a shorted FeCAP made of (111)-oriented Pca21 HfO<sub>2</sub> and Ru(0001) electrodes (6 cation planes thick, hcp Ru strained to fit the film, abrupt single-domain model, polarization counted from cubic fluorite, with 1/2 O removed for each outermost cation at its top interface, polarized toward the top interface, at the interface that the polarization points toward) was studied in r2SCAN+rVV10 (remark: not checked against measurements), where its O(film)–Ru(electrode) contacts per unit interface area equals 4.5 per nm², its shortest O(film)–Ru(electrode) distance equals 2.18 Å, its interatomic distance averaged over O(film)···Ru(electrode) contacts equals 2.29 Å, its Hf(film)–Ru(electrode) contacts per unit interface area equals 37.9 per nm², its shortest Hf(film)–Ru(electrode) distance equals 2.64 Å and its interatomic distance averaged over Hf(film)···Ru(electrode) contacts equals 3.18 Å.